formula & symmetry & system & method & result \\
\hline
BeCd$_3$Te$_4$ & I$\bar{4}$2m, tetragonal & - & r2SCAN+rVV10 and r2SCAN & electron Fröhlich coupling constant 0.340; electron polaron stabilization energy 7.5 meV; effective mass of the electron polaron 0.13 mₑ; Fröhlich α (holes) 0.632; E$_{bind}$ of the hole polaron 14 meV; polaron mass for holes 0.49 mₑ \\
AlGaAg$_2$Se$_4$ & I$\bar{4}$, tetragonal & - & r2SCAN+rVV10 and r2SCAN & elastic constant C$_{11}$ 80.4 GPa; elastic constant C$_{12}$ 54.8 GPa; elastic constant C$_{13}$ 54.4 GPa; elastic constant C$_{33}$ 69.4 GPa; elastic constant C$_{44}$ 15.6 GPa; elastic constant C$_{66}$ 26.0 GPa \\
SnGaAgSe$_4$ & I$\bar{4}$, tetragonal & - & r2SCAN+rVV10 & root-mean-square displacement of selenium along the c axis at 298 K 0.124 Å; rms vibrational amplitude of selenium in a direction perpendicular to c at 298 K 0.123 Å \\
MgZnSeS & R3m & holes & HSE06 with spin–orbit coupling & thermoelectric power (TEP) at 300 K with doping of 1e+18 per cubic centimetre 470 μV K⁻¹; thermoelectric power (TEP) at 300 K with doping of 1e+19 per cubic centimetre 278 μV K⁻¹; thermoelectric power (TEP) at 300 K with doping of 1e+20 per cubic centimetre 119 μV K⁻¹; thermoelectric power (TEP) at 300 K with doping of 1e+21 per cubic centimetre 44 μV K⁻¹ \\
BeP2 & C2/c & - & r2SCAN meta-GGA & percent change in lattice parameter a per 1% change in volume 0.33; relative change in lattice constant b (%) for a volume expansion of 1% 0.33; percent expansion of the c axis for 1% volume expansion 0.33 \\
Ag2ScInSe4 & I-4 & - & r2SCAN+rVV10 & average frequency weighted by the Ag partial VDOS 71 cm^-1; average frequency weighted by the Sc partial VDOS 224 cm^-1; average frequency weighted by the In partial VDOS 121 cm^-1; average frequency weighted by the Se partial VDOS 141 cm^-1 \\
MgBaSi & Pnma, orthorhombic & at 600 K & r2SCAN meta-GGA & upper cut-off frequency enclosing 50% of the integrated spectral thermal conductivity κ(ω) 43 cm^-1; upper cut-off frequency enclosing 90% of the integrated spectral thermal conductivity κ(ω) 151 cm^-1 \\
SnPtSe$_4$ & C2/m, monoclinic & - & r2SCAN and r2SCAN+rVV10 & optical permittivity ε$_{opt}$ 12.4; ionic part of the relative permittivity 4.11; refr. index 3.53; optical anisotropy Δn 0.582; sub-bandgap reflectance 0.311; high-frequency polarizability α$_∞$ 27.0 Å³ per formula unit \\